formula  symmetry  system  functional  result
Mg2LaHg2  Fmmm  -  PBEsol  density of states within about 0.4 eV of the Fermi level 0.713 states/eV per atom; highest zone-centre vibration of the computed cell 266.3 cm⁻¹
Mg2HfZr7Zn2  I4mm  +1% uniaxial deformation along [001]  PBEsol  density of states within about 0.4 eV of the Fermi level 0.940 states/eV per atom; energy relative to the unstrained cell 0.190 meV/atom; uniaxial stress, positive in tension 0.272 GPa